- NaCaNi2Ti8N12 (C2/m): r2SCAN bulk modulus 211 GPa
- CrPt2 (No. 139): r2SCAN volumetric mass density 16.83 g cm⁻³, cohesive energy 5.36 eV atom⁻¹, DOS at E_F 0.557 per eV per atom
- Cr3Al2Ge (No. 164), j: 0.55, double counting: fixed, bands: r2scan, kelvin: 600: r2SCAN+DMFT at 600 K with J = 0.55 eV and a fixed double counting, paramagnetic paramagnetic DMFT band gap 0.0 eV, largest persistent on-site moment along one axis in the paramagnetic DMFT solution 2.11 Bohr magnetons, largest instantaneous local magnetic moment along one axis from DMFT 2.71 Bohr magnetons
- Zr2W3B3 (No. 11): r2SCAN ΔH_f -0.56 eV atom⁻¹
- Ge2WSe7 (No. 140): r2SCAN+rVV10 cell volume per atom 28.1 A^3/atom
- KAl5P4Te2 (No. 119): r2SCAN ΔH_f -0.77 eV atom⁻¹
- In2Ge3Sb2 (Imm2): r2SCAN+rVV10 cell volume per atom 29.2 A^3/atom
- Sb2O5 (C2/c): diffusion Monte Carlo on cohesion (with LDA's fixed nodes) DMC atomization energy per atom 4.28 eV atom⁻¹; vs expt.: cohesive energy = 4.2 eV per atom
- Cs2Sn2Se3 (P213): r2SCAN ΔH_f -0.90 eV atom⁻¹
- LiMn4Ru2Pt4Cu (No. 123): r2SCAN cell volume per atom 13.9 A^3/atom
- CuFeRh2O5 (No. 187): r2SCAN+U+rVV10 volumetric mass density 6.66 g cm⁻³, energy relative to the most stable decomposition products 44 meV atom⁻¹
- LiBiO3 (lithium bismuthate) (No. 148): HSE06 calculated min. direct gap 2.88 eV; vs expt.: LiBiO3 (Pccn): band gap = 1.63 eV
- Li10Fe6V(PO4)8 (No. 1): r2SCAN+U (remark: the magnetic order is undecided) maximum local magnetic moment 3.48 Bohr magnetons, magnetisation μ_0M 0.06 T, E(lowest non-FM order) − E(FM) -10 meV per magnetic atom
- Eu3Cu2Se4 (No. 15): r2SCAN ΔH_f -1.53 eV atom⁻¹
- NiInGe (No. 127): r2SCAN ΔH_f -0.07 eV atom⁻¹
- anatase TiO2 (I41/amd): r2SCAN+rVV10 total magnetic moment per atom 0.00 Bohr magnetons per atom
- BiGaO3 (No. 99): DD-r2SCANH with spin-orbit coupling calculated E_gap 3.18 eV
- Co3ZnGa3 (No. 51): r2SCAN total magnetic moment per atom 0.00 Bohr magnetons per atom
- CuMnO2 (No. 62): r2SCAN+U maximum altermagnetic splitting ΔE_max 0.12 eV, average AM spin splitting 0.017 eV, altermagnetic (AM) stabilisation energy ΔE = min(E_non-AM) − min(E_AM) 1.6 meV per magnetic atom
- Au3Ga5Al (No. 156): r2SCAN volumetric mass density 9.53 g cm⁻³, energy relative to the most stable decomposition products 8 meV atom⁻¹, cohesive energy 3.36 eV atom⁻¹, DOS at E_F 0.29 per eV per atom
- AgGaPo2 (No. 156): r2SCAN+rVV10 total magnetic moment per atom 0.00 Bohr magnetons per atom
- MgCN2 (magnesium cyanamide) (No. 58): r2SCAN+rVV10 bulk modulus 99 GPa
- Mn2IrPd3Zn3 (No. 2): r2SCAN cell volume per atom 14.0 A^3/atom
- Sm2Au9Al14 (I4/mmm): r2SCAN ΔH_f -0.61 eV atom⁻¹